{"compound": "ordered Sn₀.₂₅Ge₀.₇₅", "space_group": "Pmn2₁, No. 31", "system": "Al substituting for Sn (Al_{Sn}) (site 1 of 2), 1 in 8", "method": "r²SCAN", "ΔE_sub [eV]": -0.12}
{"compound": "ordered In₀.₅Ga₀.₅Se₀.₇₅Te₀.₂₅", "space_group": "P3m1, No. 156", "system": "neutral In-on-Te antisite (In_{Te}), 32-atom cell", "method": "PBE+D3(BJ)", "remark": "doubtful", "M_tot per cell [Bohr magnetons]": 1}
{"compound": "zincblende gallium bismuthide", "method": "PBE+D4", "DOS within ~0.2 eV of EF [states/eV per atom]": 0.101}
{"compound": "(010) AuLiTe₄ surface", "space_group": "P2/c, No. 13", "system": "4.4 Å film", "method": "PBEsol", "ionization potential [eV]": 5.03}
{"compound": "ordered Sn₀.₅Ge₀.₅Se₂", "space_group": "C2/m, No. 12", "system": "ultrathin sheet, 2 layers", "method": "PBE+D3(BJ)", "cleaving energy [J/m^2]": 0.39}
{"compound": "(100) GaAl₂As₃ surface", "space_group": "Imm2, No. 44", "system": "12.1 Å film", "method": "HSE06@PBE", "EA [eV]": 3.89}
{"compound": "Hf₂Zr₂C₃", "space_group": "R3m, No. 160", "method": "PET-MAD-S 1.6 (machine-learned potential)", "Hill shear modulus [GPa]": 90.03, "E_VRH [GPa]": 220.8, "C11 [GPa]": 320.7, "C12 [GPa]": 74.33, "C13 [GPa]": 47.44, "C33 [GPa]": 244.9}
{"compound": "HfSiO4", "space_group": "P-421m", "method": "HSE06", "calculated Eg [eV]": 4.87, "measured": "HfSiO4 (amorphous): band gap = 6.0 eV"}